Calculated properties

crystal; space group; case; theory; remark; result
Ta₂NbSi₆; C222, No. 21; -; GGA-PBEsol; -; electronic DOS in a window of about ±0.2 eV centered on the Fermi energy 0.349 states/eV per atom
CoRu; R-3m; (11-20) surface, 5.2 Å film; r²SCAN; -; theoretical electronic band gap 0.00 eV
3R-gallium monoselenide; -; Ga_Se× defect (site 1 of 2), 52-atom supercell; PBE+D3; -; "total magnetic moment per cell 0.992 μ_B; largest single-site spin moment (m_max) 0.307 μ_B"
CdFeCl4; C2/m; sheet, 2 layers; rev-vdW-DF2; -; "electronic DOS in a window of about ±0.2 eV centered on the Fermi energy 0.649 states/eV per atom; near-EF spin polarization -100 %; largest single-site spin moment (m_max) 3.507 μ_B"
calcium pernitride; I4/mmm, No. 139; P_N defect, 1 out of 16; r²SCAN; -; substitution energy E_sub 0.90 eV
GeSi₂N₄; Pm, No. 6; V_Ge× defect (site 2 of 2), 28-atom supercell; GGA-PBE; -; "average displacement of first-nearest-neighbor atoms away from the defect site 0.055 Å; max. displacement of host atoms 0.171 Å"
Ta2NbC3; Immm; -; LDA; doubtful: it includes the strain energy of another functional's geometry; formation energy from the elements -0.70 eV per atom
SnGeO4; I-4m2; -; GGA-PBEsol; -; "a 3.876 Å; c-axis lattice parameter 9.725 Å; crystallographic density Dx 5.805 g/cm³; mean NN distance 1.925 Å; average distance d_avg from Sn to the 6 nearest atoms 2.042 Å"